single Re atom on freestanding 1H-MoSe2 monolayer with two adjacent Se column vacancies (four Se atoms missing)
functional: r2SCAN+rVV10
remark: this method missed its lab check; the saddle is unconfirmed
energy at the penetration transition state, referenced to the free atom: -5.37 eV
formation energy of the pass-through transition state, referenced to bulk Re: 2.59 eV
energy change from an adatom on the pristine sheet to the transition state for crossing the sheet: -4.06 eV

single P atom interacting with a perfect free-standing monolayer of 1H-MoS2
functional: r2SCAN+rVV10
remark: r2SCAN+rVV10 missed the one such barrier measured
E_TS for permeation (relative to the free atom): 2.36 eV